Simulation summary

crystal & symmetry & functional & result \\
\hline
Ta₂V₄RhNi intermetallic & Pm & PET-OMat-S (machine-learned potential) & shear modulus (Hill average) 86.74 GPa; Young's modulus (Hill average) 226.8 GPa; highest zone-centre vibration of the computed cell 339.4 cm⁻¹; energy of mixing from V6RhNi and Ta6RhNi in the Pm-3 structure 37.18 meV/atom; Poisson's ratio (Hill average) 0.307; longitudinal speed of sound in a polycrystal 5.463 km/s \\
Cs6Sn2Bi3Sb3 & P1 & PET-MAD-S 1.6 (machine-learned potential) & shear modulus (Hill average) 8.60 GPa; Young's modulus (Hill average) 21.74 GPa; highest zone-centre vibration of the computed cell 148.3 cm⁻¹; energy of mixing from Cs3SnSb3 and Cs3SnBi3 in the Cm structure -1.014 meV/atom; Poisson's ratio (Hill average) 0.264; longitudinal speed of sound in a polycrystal 2.285 km/s \\
MnCu₃In₄ intermetallic & I4/mmm & SevenNet-0 (machine-learned potential) & shear modulus (Hill average) 9.03 GPa; Young's modulus (Hill average) 26.07 GPa; highest zone-centre vibration of the computed cell 192.0 cm⁻¹; Poisson's ratio (Hill average) 0.443 \\
In₃Al₂PSb₄ & R3m & PET-MAD-S 1.6 (machine-learned potential) & shear modulus (Hill average) 23.38 GPa; Young's modulus (Hill average) 60.45 GPa; elastic constant C11 83.60 GPa; elastic constant C12 31.93 GPa; elastic constant C13 27.99 GPa; elastic constant C33 95.06 GPa \\